Computed values

crystal & symmetry & system & method & result \\
\hline
SnO & Pmn2_1, no. 31 & +2.4% [100]/[001] shear strain & rVV10 & lowest optical phonon at the zone centre (negative if imaginary) 93.45 cm⁻¹ \\
ZrTeHI & R3m, no. 160 & - & DFT-LDA & lowest optical phonon at the zone centre (negative if imaginary) 97.25 cm⁻¹ \\
TeSeO6 & R-3, no. 148 & uniaxial strain ε = +2.4% along [0001] & GGA-PBEsol & lowest optical phonon at the zone centre (negative if imaginary) 200.9 cm⁻¹ \\
IrPtGe & F-43m, no. 216 & - & optB86b-vdW & lowest optical phonon at the zone centre (negative if imaginary) 161.8 cm⁻¹ \\
ScTaO4 & I41md & - & r²SCAN & lowest optical phonon at the zone centre (negative if imaginary) 99.26 cm⁻¹; mean electronic relative permittivity 4.778; long-wavelength refractive index (mean over directions) 2.186; birefringence (extraordinary less ordinary index) 0.079 \\
La3Ga2 & I4/mmm, no. 139 & (001) in-plane biaxial strain of -1.5% & r²SCAN & lowest optical phonon at the zone centre (negative if imaginary) 39.54 cm⁻¹ \\
LaY2F3At6 & Cm, no. 8 & - & PET-MAD-S 1.6+D3(BJ) (machine-learned potential) & lowest optical phonon at the zone centre (negative if imaginary) 41.48 cm⁻¹ \\
Mg2Al2Te4Se & P-3m1 & +1% uniaxial strain along [1-100] & vdW-DF2 & lowest optical phonon at the zone centre (negative if imaginary) -44.05 cm⁻¹ \\
TiO & P-62m & +1.5% biaxial strain in the (0001) plane & PET-OMat-S (machine-learned potential) & lowest optical phonon at the zone centre (negative if imaginary) 272.3 cm⁻¹ \\
Ag2HgPbTe4 & I-42m, no. 121 & - & SevenNet-l3i5 (machine-learned potential) & lowest optical phonon at the zone centre (negative if imaginary) 25.49 cm⁻¹ \\
GaAl5As6 & P-4m2, no. 115 & - & GGA-PBEsol & lowest optical phonon at the zone centre (negative if imaginary) 59.15 cm⁻¹; mean lattice thermal conductivity at 300 K 39.87 W/(m K); lattice thermal conductivity across the c axis at 300 K 43.93 W/(m K); lattice thermal conductivity along the c axis at 300 K 31.75 W/(m K); mean lattice thermal conductivity at 300 K with a single isotope of each element 40.08 W/(m K) \\
Y2PtPd & Fm-3m, no. 225 & - & vdW-DF3-opt2 & lowest optical phonon at the zone centre (negative if imaginary) 64.28 cm⁻¹ \\
Pd4PtAg4 & I4/mmm, no. 139 & uniaxial strain ε = +2% along [001] & GGA-PBEsol & lowest optical phonon at the zone centre (negative if imaginary) 103.4 cm⁻¹ \\
BaAg2SiS3Se & P1, no. 1 & - & PET-OMat-S+D3(BJ) (machine-learned potential) & lowest optical phonon at the zone centre (negative if imaginary) 20.20 cm⁻¹ \\
Be2PbZnTe4 & P3m1, no. 156 & lattice parameters set to Be2HgZnTe4 values & HSE & lowest optical phonon at the zone centre (negative if imaginary) -28.06 cm⁻¹ \\
Zr2TiSb & P4/mmm, no. 123 & - & GGA-PBEsol & lowest optical phonon at the zone centre (negative if imaginary) 151.8 cm⁻¹ \\
BaSb2Te4 & R-3m, no. 166 & - & rVV10 & lowest optical phonon at the zone centre (negative if imaginary) 29.04 cm⁻¹ \\
Sr2BeAs2 & Cmc2_1, no. 36 & - & PET-OMat-S (machine-learned potential) & lowest optical phonon at the zone centre (negative if imaginary) 63.09 cm⁻¹ \\
3R-TaS2 & - & uniaxial strain ε = -3% along [0001] & rVV10 & lowest optical phonon at the zone centre (negative if imaginary) 218.4 cm⁻¹ \\
SrNiCuGa & R3m & - & MACE-MPA-0 (machine-learned potential) & lowest optical phonon at the zone centre (negative if imaginary) 61.04 cm⁻¹ \\
BClBrI & P2_1/m, no. 11 & - & r2SCAN+D3(BJ) & lowest optical phonon at the zone centre (negative if imaginary) 22.01 cm⁻¹ \\
CsAcTeSe & R3m, no. 160 & - & r2SCAN+D4 & lowest optical phonon at the zone centre (negative if imaginary) 47.43 cm⁻¹; mean electronic relative permittivity 4.808; long-wavelength refractive index (mean over directions) 2.193; birefringence (extraordinary less ordinary index) -0.177 \\
MgCd2Se3 & Cmc21 & -2% biaxial strain in the (001) plane & HSE & lowest optical phonon at the zone centre (negative if imaginary) 38.70 cm⁻¹ \\
cubic spinel CdIn2O4 & - & [001] axis strained by +1%, remaining dimensions unchanged & GGA-PBEsol & lowest optical phonon at the zone centre (negative if imaginary) 82.73 cm⁻¹ \\